Computed values

Compound & Space group & System & Theory & Remark & Result \\
\hline
rhombohedral perovskite LAO & - & N interstitial defect (N$_\text{i}$) & hybrid DFT (HSE06) & a lower state may be missing; r2SCAN misplaces the host's 4f levels; the host's gap may be too narrow; this method missed its lab check & transition level above valence band (+3/+2) 1.22 eV; transition level below conduction band (+3/+2) 4.26 eV; transition level above valence band (+2/0) 1.83 eV; transition level below conduction band (+2/0) 3.65 eV; transition level above valence band (0/-1) 2.67 eV; transition level below conduction band (0/-1) 2.81 eV \\
oxygen-vacancy–hydrogen complex near the interface of an amorphous La$_{2}$O$_{3}$ film on amorphous SiO$_{2}$ & - & depth in a-La$_{2}$O$_{3}$ = 3.1 Å, relative to interface 1 & TASK & one site in one model; the passivant doesn't stay bonded at the defect; includes a wider rearrangement of the stack; the same calculation in HSE06 missed its lab check & transition level above valence band of amorphous La2O3 (+3/+1) 2.44 eV \\
zinc-blende indium(III) phosphide & F-43m & In-site Be next to P-site O (Be$_\text{In}$–O$_\text{P}$), charge 0, atom: O with 3 In at 2.18 Å, part of the defect & HSE06 ΔSCF on r2SCAN geometries & such values missed their lab check; one k-point can split like atoms by about 0.3 eV & core-level O 1s binding-energy shift (relative to O on P's site at charge +1) -0.81 eV \\
Al interface diffusion at the Cu(111) ∥ Mo(110) CSL interface & - & coincidence lattice with 10:8 surface cells, θ = 5.3°, ε(Mo) = 0.3%, -1.7% & DFT-PBEsol & the same calculation in r2SCAN missed its lab check; an idealized interface & energy of the substitutional Al above the most stable state of Al there 0.00 eV; energy of the pair of substitutional Al and a vacancy on Cu sites above the most stable state of Al there 0.98 eV \\
clean α-Al$_{2}$O$_{3}$(0001) surface & - & surface Al atom (bonded to 3 O, and to I of the adsorbate; 0.4 Å above the adsorbate-free surface's top heavy atom; one of 3 alike) beside intact adsorbed TiI4, 0.73 nm⁻² coverage & HSE06 ΔSCF on r2SCAN+rVV10 geometries & its lab check passed, but had no case like this; partly dissociated, with a bond stretched by over 18%; at best metastable, as a reacted form is lower & core-level Al 2p3/2 binding-energy shift (relative to the substrate's own line) 0.14 eV \\
perovskite-phase SrZrO$_{3}$ with Zr and O vacancies (1 and 2, respectively, per 8 formula units) & - & lowest-energy configuration found, zero stress, space group P1, pseudocubic axes with a ≤ b ≤ c & PBEsol on r2SCAN+rVV10 geometries & this method missed its lab check; the perovskite cell is partly reconstructed & optical permittivity along a 4.18; optical permittivity along b 4.19; optical permittivity along c 4.15 \\
monoclinic hafnia & P2$_{1}$/c & O-site C next to Hf-site Sc (C$_\text{O}$–Sc$_\text{Hf}$), charge 0, spin 1/2, on the O site with 3 Hf at a mean 2.08 Å, about C1 symmetry, nucleus: Hf with 7 O at 2.03 to 2.23 Å, 3.13 Å from the atom with the most spin & PBEsol on HSE06 geometries & - & net spin on the atom (in its Voronoi cell) 0.013 electrons \\
gas-phase dissociation V(vinyl)4⁺ (rearranged) → V(vinyl)3 + C2H3⁺ & - & - & ωB97M-V//ωB97X-D3(BJ) & not checked against measurements; far from the other functionals & dissociation energy at 0 K 5.86 eV \\
*RuCl₄ + *AlH₂ → *AlH₂Cl + *RuCl₃ on the mixed Al/Ru-terminated RuAl(110) surface & - & - & rev-vdW-DF2 & this method puts whole depositions too far uphill & reaction energy (each species adsorbed separately) -0.49 eV \\
fluorinated w-ZnO(10-10), 11.9 F nm⁻² & - & Ga atom (in C2H6Ga; bonded to 2 C, and to F and O of the surface) of reacted GaMe3 (split into C2H6Ga (on F and O) and CH3 (on Zn)), 0.75 nm⁻² coverage & r2SCAN ΔSCF on r2SCAN+rVV10 geometries & its lab check passed, but had no case like this; the surface is metastable, as it has a lower form; its calibration, in a metal, may not carry over; other products may be lower & core-level Ga 2p3/2 binding energy (from the vacuum level of the adsorbate-free surface, calibrated to one measured line) 1123.56 eV \\
rutile stannic oxide & P4$_{2}$/mnm & Sn-site Y (Y$_\text{Sn}$), charge 0, spin 1/2, about Cs symmetry, nucleus: Y with 6 O at 2.13 to 2.38 Å, part of the defect, 2.38 Å from the atom with the most spin & hybrid DFT (HSE06) & - & net spin on the atom (in its Voronoi cell) -0.005 electrons; net s spin on the atom (in its PAW sphere) -0.001 electrons; net p spin on the atom (in its PAW sphere) -0.005 electrons; net d spin on the atom (in its PAW sphere) -0.006 electrons \\
MoP (molybdenum phosphide) & P-6m2 & Nb diffusion via vacancies, occupying the Mo lattice site, associated with a missing Mo atom & optB86b-vdW on r2SCAN geometries & the same calculation in r2SCAN missed its lab check; a structure wasn't relaxed in its final electronic state & activation energy of diffusion at a fixed vacancy concentration 4.03 eV \\